Q: What does r2SCAN give for LaTaO₄ (lanthanum orthotantalate) (I4₁/a, #88)?
A: The density ρ is 7.51 g/cm³, the energy relative to the most stable decomposition products is 13 meV per atom and the cohesive energy is 7.38 eV per atom.

Task: estimate the r2SCAN result for Ba2(O2)3 (C2/m) (remark: the magnetic order is undecided).
Answer: net spin moment 0.12 μB per atom